Compound	Case	Theory	Remark	Result
bare hexagonal La2O3(0001)	Si atom (in H2ISi; bonded to 2 H and I, and to O of the surface) of reacted SiH2I2 (split into H2ISi (on La and O) and I (on La)), coverage 0.83 per nm²	HSE06 ΔSCF on r2SCAN+rVV10 geometries	its lab check passed, but had no case like this; other products may be lower; a little less sure, as it converged slowly	Si 2p3/2 binding energy (referenced to the vacuum level of the adsorbate-free surface, calibrated to one measured line) 106.45 eV
clean c-TaN(100) with a distorted structure	Si atom (bonded to H and 3 N, and to N of the surface) of intact adsorbed SiH(NMe2)3, surface coverage 0.65 nm⁻²	RPBE ΔSCF on r2SCAN+rVV10 geometries	its lab check passed, but had no case like this; the thin slab distorts; the surface is metastable, as it has a lower form; the slab is probably too thin, so it may be 0.4 eV off	E_B(Si 2p3/2) (E_F = 0, calibrated to one experimental line) 101.83 eV
pristine (-111) facet of m-HfO2	Si atom (in I3Si; bonded to 3 I, and to O of the surface) of reacted SiI4 (split into I3Si (on Hf and O) and I (on Hf)), surface coverage 0.76 nm⁻²	HSE06 ΔSCF on r2SCAN+rVV10 geometries	its lab check passed, but had no case like this; other products may be lower	Si 2p3/2 binding energy (referenced to the vacuum level of the adsorbate-free surface, calibrated to one measured line) 108.23 eV
bare (0001) face of beta-Si3N4	surface Si atom (bonded to H and 3 N; 0.3 Å below the adsorbate-free surface's top heavy atom) beside reacted SiH3(NiPr2) (split into C6H14NSi (on N and Si), H (on Si) and 2 × H (on N)), surface coverage 0.67 nm⁻²	PBEsol ΔSCF on r2SCAN+rVV10 geometries	its lab check passed, but had no case like this; the surface is metastable, as it has a lower form; other products may be lower	Si 2p3/2 binding energy (referenced to the vacuum level of the adsorbate-free surface, calibrated to one measured line) 106.79 eV; Si 2p3/2 BE shift from the substrate signal 0.07 eV
Cl–Si(111) (one Si–Cl bond per top-layer atom)	Si atom (in SiH3; bonded to 3 H, and to Si of the surface) of reacted Si2H6 (split into SiH3 (on Si) and ClH3Si (with Cl from the slab, with no bond to the surface)), surface coverage 0.87 nm⁻²	HSE06 ΔSCF on r2SCAN+rVV10 geometries	its lab check passed, but had no case like this; other products may be lower	Si 2p3/2 binding energy (referenced to the vacuum level of the adsorbate-free surface, calibrated to one measured line) 105.25 eV; Si 2p3/2 BE shift from the substrate signal 0.02 eV
uncovered (111) face of CoSi2 with a terminal silicon–cobalt–silicon trilayer	surface Si atom (bonded to 4 Co and 3 Si, and to Mo of the adsorbate; 1.5 Å below the adsorbate-free surface's top heavy atom) beside reacted MoOCl4 (split into Cl2MoO (on Co and Si), Cl (on Si) and Cl (on Co and Si)), surface coverage 0.91 nm⁻²	PBEsol ΔSCF on r2SCAN+rVV10 geometries	its lab check passed, but had no case like this; other products may be lower	E_B(Si 2p3/2) (E_F = 0, calibrated to one experimental line) 99.66 eV; Si 2p3/2 BE shift from the substrate signal 0.08 eV
bare Ta(110)	Si atom (bonded to 3 C and Cl) of intact adsorbed SiMe3Cl, coverage 0.81 per nm²	PBEsol ΔSCF on r2SCAN+rVV10 geometries	its lab check passed, but had no case like this; at best metastable, as a reacted form is lower; a charge-transfer final state, so the main line may lie higher	E_B(Si 2p3/2) (E_F = 0, calibrated to one experimental line) 101.17 eV
amorphous SiO2 with a surface fluorine density of 4.1 nm⁻²	surface Si atom (bonded to F and 3 O, and to N of the adsorbate; 1.4 Å below the adsorbate-free surface's top heavy atom) beside intact adsorbed NH3, surface coverage 0.69 nm⁻²	r2SCAN ΔSCF on r2SCAN+rVV10 geometries	its lab check passed, but had no case like this; one small patch, and a learned potential made the glass; the surface is metastable, as it has a lower form	Si 2p3/2 binding energy (referenced to the vacuum level of the adsorbate-free surface, calibrated to one measured line) 109.68 eV; Si 2p3/2 BE shift from the substrate signal 0.17 eV; Si 2p3/2 initial-state shift vs. the substrate line 0.12 eV; Si 2p3/2 final-state shift vs. the substrate line 0.05 eV
AlN(0001) with a 3:4 ratio of adsorbed F to top-layer Al	Si atom (bonded to 4 H) of intact adsorbed SiH4, surface coverage 1.00 nm⁻²	PBEsol ΔSCF on r2SCAN+rVV10 geometries	its lab check passed, but had no case like this; the slab has an unscreened polarization field; the slab's own field lowers the top's lines by roughly 0.55 eV against the substrate's; a bond of the surface opens	Si 2p3/2 binding energy (referenced to the vacuum level of the adsorbate-free surface, calibrated to one measured line) 107.00 eV
bare NiSi(010), in the setting Pnma, whose b is the shortest axis	surface Si atom (bonded to 4 Ni and Si, and to Si of the adsorbate; 0.1 Å above the adsorbate-free surface's top heavy atom; one of 2 alike) beside intact adsorbed SiCl2, coverage 0.89 per nm²	RPBE ΔSCF on r2SCAN+rVV10 geometries	its lab check passed, but had no case like this; the thin slab distorts; the surface is metastable, as it has a lower form; at best metastable, as a reacted form is lower	E_B(Si 2p3/2) (E_F = 0, calibrated to one experimental line) 99.16 eV; Si 2p3/2 BE shift from the substrate signal -0.51 eV
clean Cu(100) surface	Si atom (in Cl3Si; bonded to 3 Cl, and to Cu of the surface) of reacted SiCl4 (split into Cl3Si (on Cu) and Cl (on Cu)), surface coverage 0.99 nm⁻²	RPBE ΔSCF on r2SCAN+rVV10 geometries	its lab check passed, but had no case like this; other products may be lower	E_B(Si 2p3/2) (E_F = 0, calibrated to one experimental line) 101.49 eV
hydroxylated monoclinic ZrO2(-111) surface (4.5 bridging OH/nm²)	Si atom (bonded to 3 H and N; one of 2 alike) of intact adsorbed trisilylamine, surface coverage 0.75 nm⁻²	PBEsol ΔSCF on r2SCAN+rVV10 geometries	its lab check passed, but had no case like this	Si 2p3/2 binding energy (referenced to the vacuum level of the adsorbate-free surface, calibrated to one measured line) 105.47 eV